With HSE06+D3(BJ), we obtain for ZrSn2S3Se3 (P3m1) (-0.5% biaxial strain in the (0001) plane) a calculated energy gap of 0.97 eV.
With OFR2, we obtain for HfRuCoSi (F-43m) a net spin moment of 0.25 μB per atom.
With PBEsol, we obtain for RuFrF$_6$ (R$\bar{3}$m, no. 166) an average volume per atom of 19.4 Å3/atom.
With optB88-vdW, we obtain for PbZr$_2$O$_2$ (I4/mmm, no. 139) an average volume per atom of 16.5 Å3/atom.
Calculations on Al$_2$Ga$_2$N$_3$As (Cmm2, no. 35) with HSE06 yield a calculated energy gap of 0.29 eV.
With r2SCAN, we obtain for BiAgLi$_2$Br$_6$ (R3, no. 146) (+2% biaxial strain parallel to (0001)) a strain perpendicular to the (0001) plane of -1.839 %.
Calculations on CaMgIn (P4/nmm) with MS-PBEl yield an average volume per atom of 28.8 Å3/atom.
With PBEsol, we obtain for BiInTl$_3$Ba$_4$As$_3$ (Cm, no. 8) a calculated energy gap of 0.77 eV.
With PBEsol, we obtain for Ti$_2$NbHfC$_4$ (Pmm2, no. 25) a lowest ω$_{opt}$(Γ) (< 0 if imaginary) of 170.1 cm⁻¹, an electron-phonon coupling constant λ of 0.413 and an electronic mean free path ℓ at 300 K of 8.012 nm.
Calculations on PbZn4Se2Te3 (R3m) with PBEsol+D3(BJ) (remark: doubtful: the result may owe much to the strain of another method's geometry) yield a calculated direct band gap of 0.490 eV.
With AM05, we obtain for BiInCu (P6$_3$mc, no. 186) an average volume per atom of 23.3 Å3/atom.
Calculations on nitrogen (N) (Immm, no. 71) (at 4.5 GPa) with MACE-MPA-0+D3(BJ) (machine-learned potential) (remark: doubtful: it relaxed to a cell whose proportions differ from the given one's by over 8%) yield an average volume per atom of 16.4 Å3/atom.